DFT results

BEEF-vdW gives Sc4ZrAg5 (P4/mmm) a formation energy per atom of -0.16 eV atom⁻¹.
PBEsol predicts that rhombohedral Co₂NiAl₅ (R-3m) (under an applied pressure of 1.5 GPa) has a net spin moment of 0.38 μB/atom.